Calculated properties

r²SCAN+rVV10 run on Cs2Mn3S4 (Ibam) finished: bulk over shear modulus = 1.65, longitudinal sound speed = 3.82 km/s, transverse sound speed = 2.21 km/s, mean sound speed = 2.46 km/s, Debye temperature = 248 K, minimum lattice thermal conductivity = 0.53 W/(m K)
r²SCAN run on Sr2Cu4Ge3Sb (P-4m2) finished: mean Bader basin volume (Sr) = 18.3 Å³, mean Bader basin volume (Cu) = 16.3 Å³, mean Bader basin volume (Ge) = 22.1 Å³, mean Bader basin volume (Sb) = 26.0 Å³
r²SCAN run on Hf3NiPd3As4 (Pm) finished: electrons per atom (filled shells, As 4s) = 1.5, band centre from the Fermi level (filled shells, As 4s) = -12.23 eV, electrons per atom (filled shells, As 4p) = 3.7, band centre from the Fermi level (filled shells, As 4p) = -4.37 eV
r²SCAN run on Na2Ba6Si4O15 (P2_1/c) finished: mean electron mass = 0.62 electron masses
r²SCAN+U shifted to the HSE06 gap run on Mo3O4(PO4)3 (P-1) finished: refractive index at 589 nm (nearly perpendicular to the bc plane) = 1.97, refractive index at 589 nm (at 36° from c) = 2.09, refractive index at 589 nm (at 46° from b) = 2.15
HSE run on Tl5PuTe4 (C2/m) finished: calculated least direct gap = 0.81 eV
r²SCAN+rVV10 shifted to the HSE06 gap run on KAuPaTe3 (Cmcm) finished: refractive index at long wavelengths = 2.75, electronic permittivity = 7.56, refractive index at 589 nm = 3.01, birefringence at long wavelengths = 0.245, birefringence at 589 nm = 0.262, onset of direct absorption at 1 per μm = 1.75 eV
r²SCAN+U run on CsCe(CO3)2 (C2/c) finished: other spins edge below the valence band top = 2.06 eV, other spins edge above the conduction band bottom = 0.72 eV
r²SCAN+rVV10 run on In4SnSe7 (Pc) finished: gap slope with pressure = 62.4 meV/GPa, calculated gap slope with log volume = -1.49 eV, calculated least direct gap slope with log volume = -2.17 eV, hydrostatic bulk modulus = 23.9 GPa
r²SCAN run on Rb2IF7 (C2/c) finished: field gradient Vzz (Rb) = 2.13 ×10²¹ V/m², field gradient's asymmetry (Rb) = 0.82, quadrupole coupling size (Rb) = 6.86 MHz, highest NQR line (Rb) = 3.80 MHz, field gradient Vzz (I) = -7.42 ×10²¹ V/m², field gradient's asymmetry (I) = 0.64
r²SCAN run on La3Pt8Ge3 (C2/m) finished: nearest neighbours (Pt–Ge) = 2.45 Å, nearest neighbours (La–Pt) = 2.93 Å
r²SCAN run on Fe2ZnAl3 (P4/mmm) finished: electrons per atom (filled shells, Fe 3d) = 7.1, band centre from the Fermi level (filled shells, Fe 3d) = -1.65 eV, electrons per atom (filled shells, Zn 3d) = 9.9, band centre from the Fermi level (filled shells, Zn 3d) = -8.13 eV, electrons per atom (filled shells, Al 3p) = 2.5, band centre from the Fermi level (filled shells, Al 3p) = -4.17 eV
r²SCAN run on SrGe (strontium monogermanide) (Pnma) finished: absorption of a small sphere in water (400 to 700 nm) = 11 μm²/μm³, absorption of a small sphere in water (700 to 1350 nm) = 4.6 μm²/μm³
r²SCAN run on Ca2FeIr3Ga4 (P-4m2) finished: resistivity times mean free path along worst axis = 30.5 ×10⁻¹⁶ Ω m², spin polarisation of current = 23 %
r²SCAN run on MgNiGa4 (Cmcm) finished: interband ε2 (0.5 eV) = 85, interband ε2 (0.75 eV) = 66, interband ε2 (1 eV) = 55, interband ε2 (1.25 eV) = 43, interband ε2 (1.5 eV) = 37, interband ε2 (2 eV) = 35
r²SCAN run on Ti12PtAl3 (P4/mmm) finished: mean Bader basin volume (Ti) = 14.0 Å³, mean Bader basin volume (Pt) = 28.3 Å³, mean Bader basin volume (Al) = 22.2 Å³